First-principles data

| Crystal | System | Method | Remark | Initial-state Zn 1s core-level binding energy shift relative to the Zn average in the defect-free film [eV] | Zn 1s binding energy shift in the initial-state approximation, relative to the same atom without the defect [eV] |
|---|---|---|---|---|---|
| amorphous InGaZnO4 of low density (5.24 g/cm³) | Zn atom (bonded to 4 O; 3.10 Å from the defect) at interstitial H (charge -1; as H on metal; nearest metals Ga at 1.6 Å, Zn at 3.1 Å, Zn at 3.2 Å, Ga at 3.2 Å and Zn at 3.3 Å) | r2SCAN meta-GGA | not checked against measurements; a learned potential made the glass; usually not the lowest form at this charge; without the cell's charged background, about 0.2 eV higher per unit of positive charge; with the core hole its sign may differ | -0.16 | 0.00 |